Calculations on NbTaMo (I4mm) with RPBE yield a density of states within about 0.2 eV of the Fermi level of 0.957 states/eV per atom and a mean Fermi velocity of 4.878 10⁵ m/s.
Calculations on Li3Ga2 (R-3m) (+1.8% shear strain between [0001] and [11-20]) with GGA-PBEsol yield a density of states within about 0.2 eV of the Fermi level of 0.184 states/eV per atom, a Drude plasma energy (mean over directions) of 5.654 eV, a resistivity times mean free path, ρλ (mean over directions) of 15.22 10⁻¹⁶ Ω m², an energy relative to the unstrained cell of 0.418 meV/atom and a shear stress of 0.516 GPa.
Calculations on ZrNbCN (I41md) with DFT-LDA yield a density of states within about 0.2 eV of the Fermi level of 0.324 states/eV per atom.
With r²SCAN, we obtain for AlVC2 (R-3m) a density of states within about 0.2 eV of the Fermi level of 0.216 states/eV per atom, a mean Fermi velocity of 5.673 10⁵ m/s, a Drude plasma energy (mean over directions) of 4.591 eV, a Drude plasma energy (in the basal plane) of 4.833 eV, a Drude plasma energy (along c) of 4.064 eV and a resistivity times mean free path, ρλ (mean over directions) of 14.17 10⁻¹⁶ Ω m².